Computed values

* Cd2Si2Sb3As [C2]: HSE06 density 5.248 g/cm³, nearest-neighbor distance averaged over all atoms 2.531 Å, cell parameter a 13.19 Å, cell parameter along the b axis 6.263 Å, c 6.204 Å, lattice parameter β (conventional cell) 117.0 deg
* La2Lu4IrTe2 [Amm2]: PBEsol density 10.10 g/cm³, nearest-neighbor distance averaged over all atoms 2.975 Å, cell parameter a 3.859 Å, cell parameter along the b axis 14.18 Å, c 8.567 Å, avg. distance from La to its 2 NNs 2.937 Å